Computed values

W2CoAl3 (space group R-3m, rhombohedral), (0001) in-plane biaxial strain of +1.5% by DFT-LDA → calculated bandgap energy 0.0 eV
HfZr3S3Se5 (space group Cm, monoclinic), shear strain of +3% between the [010] and [100] directions by HLE16 → calculated min. direct gap 0.857 eV
Ru2CoPt4Cu (space group P4/mmm, tetragonal) by PBEsol+DMFT → maximum dynamically screened moment of a d shell in the paramagnetic state 1.329 μ_B, largest instantaneous d-shell magnetic moment 1.835 μ_B, quasiparticle mass renormalisation 2.057
Sr2FeCuP2 (space group P-6m2, hexagonal) by PET-OMat-S (machine-learned potential) (remark: not the ground state) → cell volume per atom 21 Å3/atom
Ni5Co2Sn (space group I4/mmm, tetragonal), 5 GPa by PBEsol+DMFT → maximum dynamically screened moment of a d shell in the paramagnetic state 1.113 μ_B, largest instantaneous d-shell magnetic moment 1.695 μ_B, quasiparticle mass renormalisation 2.398
ZrV2Te4 (space group C2/m, monoclinic) by DFT-LDA → density of states within about 0.2 eV of the Fermi energy 0.881 states/eV per atom, maximum site-projected spin moment 1.347 μ_B
TiMnPd6 (space group P4/mmm) by LDA+SOC → total magnetic moment per atom 0.5 Bohr magnetons per atom
Li8SnGeO8 (space group Amm2, orthorhombic), shear strain of +3% between the [010] and [001] directions by mBJ → me* 0.78 m0
PtSeS (space group P2/m), P2/m order with 58% unlike pairs by rev-vdW-DF2 → cell volume per atom 20 Å3/atom
B4SbAs3 (space group P-43m, cubic) by MACE-MPA-0 (machine-learned potential) → cell volume per atom 15 Å3/atom
LaBi (space group P4/mmm, tetragonal), 3 GPa by PET-OMAD-S (machine-learned potential) → cell volume per atom 30 Å3/atom
Rb2Sc2Bi2Se (space group I4/mmm, tetragonal) by PET-OMat-S (machine-learned potential) → C44 6.79 GPa, νH 0.241, polycrystalline longitudinal elastic wave velocity vl 2.900 km/s, transverse sound velocity vt of the polycrystalline aggregate 1.694 km/s, θD^el 169.7 K